Task: estimate the DFT (LDA) result for CoAg [P-6m2].
Answer: lowest optical phonon at the zone centre (negative if imaginary) 105.6 cm⁻¹

Q: What does DFT-PBEsol give for orthorhombic In₂PBr [Pmn2₁]?
A: The lowest optical phonon at the zone centre (negative if imaginary) is 35.00 cm⁻¹.

Q: What does MACE-MPA-0 (machine-learned potential) give for monoclinic Ru₃Ga₄ [C2/m]?
A: The lowest optical phonon at the zone centre (negative if imaginary) is 50.55 cm⁻¹.

Q: What does SevenNet-0 (machine-learned potential) give for tetragonal LaSi₂TaO₈ [I4̄m2]?
A: The lowest optical phonon at the zone centre (negative if imaginary) is 105.6 cm⁻¹.

Task: estimate the PBE+D3 result for monoclinic Bi₂Sb₂Se₃Te₃ [C2/m].
Answer: lowest optical phonon at the zone centre (negative if imaginary) 39.73 cm⁻¹

Q: What does PET-OMat-S (machine-learned potential) give for tetragonal Mo₂Co₂Ni [I4/mmm]?
A: The lowest optical phonon at the zone centre (negative if imaginary) is 83.73 cm⁻¹.

Task: estimate the PET-OMat-S (machine-learned potential) result for orthorhombic ScTaB₂ [Pmn2₁].
Answer: lowest optical phonon at the zone centre (negative if imaginary) 146.3 cm⁻¹

Task: estimate the DFT-PBE result for orthorhombic RuFe₂ [Fmmm].
Answer: lowest optical phonon at the zone centre (negative if imaginary) 73.31 cm⁻¹

Q: What does DFT (LDA) give for HfTi2Fe [P4/mmm]?
A: The lowest optical phonon at the zone centre (negative if imaginary) is 131.3 cm⁻¹.

Q: What does MACE-MPA-0 (machine-learned potential) give for RuFe2Ni [P4/mmm]?
A: The lowest optical phonon at the zone centre (negative if imaginary) is 135.6 cm⁻¹.

Task: estimate the rev-vdW-DF2 result for orthorhombic ordered W₀.₅Mo₀.₅Te₂ [Pmma].
Answer: lowest optical phonon at the zone centre (negative if imaginary) 23.80 cm⁻¹

Q: What does PET-OMat-S+D3(BJ) (machine-learned potential) give for monoclinic Bi₃SbSeTe₅ [Pm]?
A: The lowest optical phonon at the zone centre (negative if imaginary) is 36.16 cm⁻¹.

Q: What does DFT-PBE give for tetragonal BeZn₄Se₅ [I4̄m2]?
A: The lowest optical phonon at the zone centre (negative if imaginary) is 54.85 cm⁻¹.

Q: What does PET-OMAD-S (machine-learned potential) give for tetragonal Zr₄AuP [P4/mcc]?
A: The lowest optical phonon at the zone centre (negative if imaginary) is 57.49 cm⁻¹.

Q: What does DFT (LDA) give for monoclinic Os₂P₂NCl [Pc]?
A: The lowest optical phonon at the zone centre (negative if imaginary) is 120.2 cm⁻¹.

Task: estimate the DFT-PBE result for orthorhombic zinc metatitanate (ZnTiO₃) [Pna2₁].
Answer: lowest optical phonon at the zone centre (negative if imaginary) 60.58 cm⁻¹